Calculated properties

Crystal; Symmetry; Functional; Energy of formation [eV/atom]; measured
Ba₄Ti₈As₈O₃; P4/mmm, no. 123; r2SCAN; -1.6; -
Hf5Tl2B8; P-6m2; r2SCAN; -0.8; -
Mo₄PdAu₃C₂; P3̄m1, no. 164; r2SCAN; 0.0; -
inverse spinel CuGa2O4; Imma; HSE06; -1.6; CuGa2O4 (Fd-3m): formation enthalpy = -1228 kJ/mol, or -1.8182 eV/atom (298 K)
NaBiS₂; I4₁/amd, no. 141; r2SCAN; -0.9; -
La₁₇GdO₂₄Cl₆; P1, no. 1; r2SCAN; -3.6; -
FeCo₃Pt₂; Cmmm, no. 65; r2SCAN; -0.1; -
Ir2Ga; Pmma; r2SCAN; -0.3; -